Q: What does r2SCAN give for the (10-11) surface of SmAu3Al7 (R-3c) (ending in AuAl over Sm and, on the other side, ending in Al over Al, AuAl and Al)?
A: The mean surface energy γ is 1.38 J/m^2 and the mean tensile surface stress averaged over in-plane directions is 0.6 N/m.

Task: estimate the r2SCAN with HSE06 band edges result for praseodymium substituting for copper in kesterite CZTSe (#82) (position 2a, x/a = 0, y/b = 0, z/c = 0) (remark: further charges may be stable; 4f levels left out).
Answer: (2+/+) defect level above the top of the valence band 0.76 eV, (2+/+) defect level below the bottom of the conduction band 0.02 eV, (+/0) defect level above the top of the valence band 0.77 eV and donor ionization energy (+/0) 0.01 eV

Task: estimate the HSE06 result for the C₆H₈ClCuN₂(201̄) surface (C2/c) (top layer half a layer of H, then NH, C, C, C, H, CuC, 2 H, HCl, CH, C, N, N, C, CH, HCl, 2 H, CuC, H, C, C, C, NH, 4 H and NH, from the bulk band edges).
Answer: E_vac − E_VBM 5.89 eV

Task: estimate the r2SCAN with HSE06 band edges result for O on Bi's site in half-Heusler ScNiBi (F-43m) (in the growth that favours it most) (remark: further charges may be stable).
Answer: defect formation energy at mid-gap 4.66 eV

Q: What does r2SCAN give for the Ir₂Bi₂O₇(111) surface (Fd3̄m) (top layer 3 O, then BiIr₃)?
A: The vacuum work function is 3.87 eV.

Q: What does HSE06 give for the (100) surface of ScInO3 (Pnma) (ending in 2 O over O, from the bulk band edges)?
A: The E_vac − E_CBM is 2.23 eV.

Q: What does r2SCAN+rVV10 with HSE06 band edges give for Fe_Cu in CuYBaTe₂Se (Cmcm)?
A: The luminescence band width at 300 K for capture of a hole by the defect with charge 0 is 0.29 eV.

Q: What does r2SCAN+rVV10 give for Sr6IrCu (C2/m)?
A: The bulk interlayer spacing is 6.45 Å and the shortest interatomic distance between layers is 4.38 Å.

Task: estimate the r2SCAN result for the Y₃Si₄(010) surface (Cmcm) (top layer half a layer of Si, then Y).
Answer: vacuum work function 3.01 eV

Task: estimate the r2SCAN with HSE06 band edges result for Li_Ca in CaGaO₄B (Ccc2).
Answer: number of unpaired electrons (q = +1) 0.00, number of unpaired electrons (q = 0) 1 and number of unpaired electrons (q = -1) 0.00

Task: estimate the RPA+ on HSE06's orbitals result for interstitial F (Fᵢ) diffusion in SiGe (ordered zinc-blende, q=-1) (remark: not checked against measurements).
Answer: migration energy barrier for 3D percolation 0.94 eV

Task: estimate the HSE06 result for the AlGaCu₂Te₄(101) surface (I4̄2m) (top layer half a layer of Ga, then Te, from the bulk band edges).
Answer: E_vac − E_VBM 5.41 eV

Q: What does r2SCAN on a learned potential's paths give for interstitial As (Asᵢ) diffusion in PdTmAs (Pnma) (path: the easiest that leads in all three directions)?
A: The activation energy for migration in all three dimensions is 1.14 eV.

Q: What does r2SCAN+rVV10 with HSE06 band edges give for V on Sn's site in Ag2SnTeSe2 (Cmc21) (in the growth that favours it most)?
A: The defect formation energy at mid-gap is 0.73 eV.

Task: estimate the r2SCAN result for the RuTaP(001) surface (Pnma) (top layer Ru, then P).
Answer: half the trace of the surface stress tensor (tensile positive) 3.8 N/m

Task: estimate the HSE06 result for the C₂₄H₁₈CuN₂O₈(100) surface (P1̄) (top layer H (out of C₂H₂), then O, C, 2 H (out of CH₂), half a layer of C, C (out of CH₂), O, C₂H (out of C₂H₂) and C₂O, from the bulk band edges).
Answer: E_vac − E_CBM 3.83 eV

Q: What does r2SCAN with HSE06 band edges give for Hf_As in HfAs₂O₇ (P2₁/c) (4e Wyckoff site, (x, y, z) = (0.28, 0.69, 0.57))?
A: The acceptor ionization energy (0/-) is 1.79 eV and the (0/-) defect level below the bottom of the conduction band is 4.46 eV.

Q: What does r2SCAN with HSE06 band edges give for V_Be in GaBeCuSe₃ (Cm) (at the defect's most favorable μ limit) (remark: further charges may be stable)?
A: The defect formation energy at mid-gap is -0.39 eV.

Q: What does r2SCAN with HSE06 band edges give for F_O in Ti₂La₂SiO₉ (C2/m) (8j site at (0.16, 0.26, 0.48), most favorable growth conditions for the defect) (remark: further charges may be stable)?
A: The defect formation energy at mid-gap is -1.74 eV.

Q: What does r2SCAN give for an isolated Ti solute atom in Sn₃Ge (P4̄m2) (remark: it replaces Sn)?
A: The solution energy E_sol at solute saturation is 2.48 eV and the volume change is -9.0 Å³ per solute atom.

Task: estimate the r2SCAN with HSE06 band edges result for V_O in Sn₃O₄ (P4₂/mbc) (8g site at (0.33, 0.83, 0.25), under growth conditions most favorable to the defect) (remark: further charges may be stable).
Answer: formation energy at the VBM for charge state +2 0.15 eV, formation energy at the VBM for charge state +1 0.69 eV, formation energy at the VBM for charge state 0 1.36 eV, formation energy at the VBM for charge state -1 3.35 eV and formation energy at the VBM for charge state -2 5.62 eV

Q: What does r2SCAN give for the (110) surface of monoclinic SiP2O7 (P21/c) (ending in O over half a plane of O, O, PO, PO, half a plane of O and O, from the bulk band edges)?
A: The E_vac − E_VBM is 11.14 eV.

Q: What does r2SCAN+rVV10 give for Hg₄TeSeS₂ (I4̄2m)?
A: The ΔEf is -0.18 eV/atom.

Task: estimate the r2SCAN result for a dilute Co solute in ScB9N (R-3m) (remark: it replaces Sc).
Answer: solution energy E_sol at solute saturation 0.91 eV, volume change -1.2 Å³ per solute atom and impurity moment μ_imp 1.8 Bohr magnetons

Task: estimate the r2SCAN result for the InCu₄Tb(100) surface (F4̄3m) (top layer half a layer of Tb, then 2 Cu).
Answer: vacuum work function 3.03 eV

Task: estimate the HSE06 result for Sn on Bi's site in BiSb7Te12 (C2/m).
Answer: acceptor ionization energy (0/-) 0.00 eV and (0/-) defect level below the bottom of the conduction band 0.48 eV

Task: estimate the r2SCAN with HSE06 band edges result for Ta_Ti in orthorhombic TiBaO₃ (remark: further charges may be stable; By its imaginary polar vibration the perfect crystal would distort at 0 K, and these numbers are for the undistorted form).
Answer: number of unpaired electrons (q = +1) 0.00 and number of unpaired electrons (q = 0) 1

Q: What does HSE06 give for Al on Si's site next to F on O's site in ZrSiO4 (I41/amd)?
A: The binding energy of the complex (positive = bound) for p-type limit, EF = Ev is 0.44 eV, the binding energy of the complex (positive = bound) for EF = Ev + Eg/2 is 1.04 eV and the binding energy of the complex (positive = bound) for neutral defects is 6.21 eV.

Q: What does HSE06 give for N_O in sinoite (Si₂N₂O)?
A: The (+/0) defect level above the top of the valence band is 0.29 eV, the donor ionization energy (+/0) is 6.32 eV, the acceptor ionization energy (0/-) is 2.12 eV and the (0/-) defect level below the bottom of the conduction band is 4.48 eV.

Task: estimate the r2SCAN result for the Ca₄SrO₅(312̄) surface (C2/m) (top layer Ca4SrO5, then Ca4SrO5, from the bulk band edges).
Answer: E_vac − E_VBM 4.23 eV

Q: What does r2SCAN+rVV10 with HSE06 band edges give for Dyᵢ in DyTlSe₂ (R3̄m) (remark: 4f levels left out)?
A: The (3+/2+) defect level above the top of the valence band is 0.51 eV, the (3+/2+) defect level below the bottom of the conduction band is 1.19 eV, the (2+/+) defect level above the top of the valence band is 0.53 eV, the (2+/+) defect level below the bottom of the conduction band is 1.17 eV, the (+/0) defect level above the top of the valence band is 1.26 eV and the donor ionization energy (+/0) is 0.44 eV.

Task: estimate the r2SCAN result for a random substitutional alloy of Cu₂Cd₀.₂₅Mn₀.₇₅SnS₄ (I4̄2m).
Answer: cell volume per atom 20.5 Å³/atom